Computed values

| Formula | System | Method | Remark | Result |
|---|---|---|---|---|
| sphalerite ZnSe | point defect Cu_i | DD-RSH-CAM | a lower state may be missing; this method missed its lab check | most positive stable charge state 1 e; lowest thermodynamically stable charge state 0.00 e |
| Si (Fd-3m) with In on 3.12% of the Si sites (1.5×10²¹ cm⁻³) | periodic array of neutral dopants, at the undoped r2SCAN lattice, no spin-orbit coupling | HSE06 on r2SCAN geometries | this method missed its lab check | calculated doping-induced band gap change between the host-like band edges -0.234 eV |